DFT results

[r2SCAN] amorphous InGaZnO4 (cooled at 270 K/ps), 12 non-hydroxyl O atoms (those within 4 Å of the defect) at interstitial H (charge -1; as a hydroxyl; nearest metals In at 2.5 Å, In at 2.5 Å, In at 2.8 Å, Zn at 2.8 Å and In at 3.0 Å) (remark: not checked against measurements; a learned potential made the glass; metals trap two of the electrons, and in HSE06 such forms are almost never as stable as charge +1; without the cell's charged background, about 0.2 eV higher per unit of positive charge): mean initial-state O 1s binding-energy shift (relative to the same atoms without the defect) = -0.20 eV